Computed values

1. initially clean a-InGaZnO4 carrying 3.4 HBr per square nanometre, recoil ejection of Br from the surface, 4.614 eV Br recoil perpendicular to and away from the surface, outermost site, 1 Br–In surface bond, cell area 1.16 nm², 0 K, one run: r2SCAN molecular dynamics (remark: the fragment may still share charge with the slab where its flight was stopped; a learned potential made the glass) force pulling the Br back (at 16.3 fs) 1.50 eV/Å, force pulling the Br back (at 32.8 fs) 1.59 eV/Å, force pulling the Br back (at 50.8 fs) 1.38 eV/Å, force pulling the Br back (at 73.3 fs) 1.10 eV/Å, force pulling the Br back (at 97.3 fs) 0.81 eV/Å, force pulling the Br back (at 124.3 fs) 0.54 eV/Å